Q: What does r2SCAN+rVV10 give for La2Y3ScTe6 (C2/m)?
A: The nearest-neighbour Sc–Te distance is 2.98 Å, the nearest-neighbour Y–Te distance is 3.02 Å and the nearest-neighbour La–Te distance is 3.18 Å.

Q: What does r2SCAN shifted to the HSE06 gap give for KScHBP2O9 (No. 2)?
A: The refractive index at 589 nm in a direction 25° from the b axis is 1.60, the refractive index n for 589 nm light polarised at 37° to the c axis is 1.61 and the 589 nm refractive index along an indicatrix axis inclined at 23° to a is 1.62.